Computed values

tetragonal Ag2MgSnTe4 (space group I-42m, No. 121) was studied in r2SCAN+rVV10, where its formation energy from the elements equals -0.34 eV atom⁻¹.
Within r2SCAN meta-GGA, orthorhombic MoTaV (space group Imma, No. 74) is found to have a formation energy from the elements of -0.15 eV atom⁻¹.
tetragonal Ba2O4Y (space group I4/mmm, No. 139) was studied in r2SCAN meta-GGA, where its formation energy from the elements equals -2.92 eV atom⁻¹.
Within r2SCAN+rVV10, Hf2Fe3Si (space group P63/mmc) is found to have a formation energy from the elements of -0.50 eV atom⁻¹.
eta-TiNi3 (space group P63/mmc) was studied in r2SCAN meta-GGA, where its formation energy from the elements equals -0.47 eV atom⁻¹. Experimentally, TiNi3 (P63/mmc) has a formation enthalpy of -33.5 kcal/mol (hexagonal, 298 K).
Within r2SCAN meta-GGA, ScAg2 (space group I4/mmm) is found to have a formation energy from the elements of -0.29 eV atom⁻¹.
Within r2SCAN meta-GGA, Ag3P11 (space group Cm) is found to have a formation energy from the elements of -0.06 eV atom⁻¹.
monoclinic B5Ca2Ru3 (space group C2, No. 5) was studied in r2SCAN meta-GGA, where its formation energy from the elements equals -0.47 eV atom⁻¹.
Within r2SCAN meta-GGA, cubic Bi12O20Ti (space group I23, No. 197) is found to have a formation energy from the elements of -1.49 eV atom⁻¹.
orthorhombic CScTa (space group Pmmn, No. 59) was studied in r2SCAN meta-GGA, where its formation energy from the elements equals -0.64 eV atom⁻¹.
Within r2SCAN meta-GGA, BaZnO2 (space group P3121) is found to have a formation energy from the elements of -2.26 eV atom⁻¹.
tetragonal AlNiO6Te (space group P42nm, No. 102) was studied in r2SCAN+U, where its formation energy from the elements equals -1.74 eV atom⁻¹.
Within r2SCAN meta-GGA, Sr2Si5N8 (space group Pmn21) is found to have a formation energy from the elements of -1.39 eV atom⁻¹.
Within r2SCAN+rVV10, HgBeSe2 (space group I-42d) is found to have a formation energy from the elements of -0.57 eV atom⁻¹.
orthorhombic Se4Ti3 (space group Cmm2, No. 35) was studied in r2SCAN meta-GGA, where its formation energy from the elements equals -1.29 eV atom⁻¹.
OsVTe3 (space group P21/m) was studied in r2SCAN+rVV10, where its formation energy from the elements equals -0.09 eV atom⁻¹.
SiP (space group P63/mmc) was studied in r2SCAN+rVV10, where its formation energy from the elements equals -0.17 eV atom⁻¹. Experimentally, SiP (Cmc21) has a formation enthalpy of -62 kJ/mol, or -0.321 eV/atom (298 K, relative to white phosphorus).
Within r2SCAN meta-GGA, orthorhombic dicalcium germanide is found to have a formation energy from the elements of -0.73 eV atom⁻¹.
Within r2SCAN meta-GGA, monoclinic arsenic monoselenide (As4Se4) (space group P21/c, No. 14) is found to have a formation energy from the elements of -0.12 eV atom⁻¹. In the lab, As4Se4 (P21/c) shows a formation enthalpy of -154 kJ/mol (monoclinic, 298.15 K).
cubic OsTi3 (space group Fm-3m, No. 225) was studied in r2SCAN meta-GGA, where its formation energy from the elements equals -0.42 eV atom⁻¹.
trigonal CoITh (space group P-3m1, No. 164) was studied in r2SCAN+rVV10, where its formation energy from the elements equals -0.72 eV atom⁻¹.
Within r2SCAN meta-GGA, orthorhombic Al2GeMgN4 (space group Pmn21, No. 31) is found to have a formation energy from the elements of -1.18 eV atom⁻¹.
Within r2SCAN meta-GGA, rock-salt yttrium monoselenide is found to have a formation energy from the elements of -2.01 eV atom⁻¹.
Within r2SCAN+rVV10, tetragonal Cu2InSc2 (space group P4/mbm, No. 127) is found to have a formation energy from the elements of -0.42 eV atom⁻¹.
orthorhombic Ni3Rh13 (space group Amm2, No. 38) was studied in r2SCAN meta-GGA, where its formation energy from the elements equals 0.05 eV atom⁻¹.
Within r2SCAN+U+rVV10, monoclinic Al2O5V (space group C2/c, No. 15) is found to have a formation energy from the elements of -3.02 eV atom⁻¹.
monoclinic Ba2O3Pb (space group P21/c, No. 14) was studied in HSE06 hybrid DFT, where its formation energy from the elements equals -2.11 eV atom⁻¹.
tetragonal MgMn2S4 (space group I41/amd, No. 141) was studied in r2SCAN meta-GGA, where its formation energy from the elements equals -1.09 eV atom⁻¹.
Within r2SCAN+rVV10, CsMgCl3 (space group P63/mmc) is found to have a formation energy from the elements of -2.35 eV atom⁻¹.
tetragonal Cl4Cu2Zn (space group I-42m, No. 121) was studied in r2SCAN meta-GGA, where its formation energy from the elements equals -0.91 eV atom⁻¹.
Cr3BO6 (space group Pnma) was studied in HSE06 hybrid DFT, where its formation energy from the elements equals -2.39 eV atom⁻¹.
Within r2SCAN meta-GGA, tetragonal CaIn6Ni4 (space group I-42m, No. 121) is found to have a formation energy from the elements of -0.30 eV atom⁻¹.